DFT results

C2H8ClNS (P21/c) was studied in r2SCAN+rVV10, where its electron band mass equals 2.30 m_e. CaHgCl2 (R-3m, No. 166) was studied in r2SCAN+rVV10, where its electron band mass equals 0.47 m_e. Within r2SCAN+U, TiTa2O6 (P4_2/mnm, No. 136) is found to have an electron band mass of 2.50 m_e. Fr2FeSe2 (Ibam, No. 72) was studied in r2SCAN+rVV10, where its electron band mass equals 5.30 m_e. La3UO7 (Cmcm, No. 63) was studied in r2SCAN+U, where its electron band mass equals 5.10 m_e. Within r2SCAN, lithium arsenate (Pmn2_1, No. 31) is found to have an electron band mass of 0.60 m_e. Within r2SCAN+rVV10, FrGdMnSe3 (Cmcm, No. 63) is found to have an electron band mass of 3.40 m_e. Within r2SCAN+rVV10, ZrS2 (P63mc) is found to have an electron band mass of 0.78 m_e.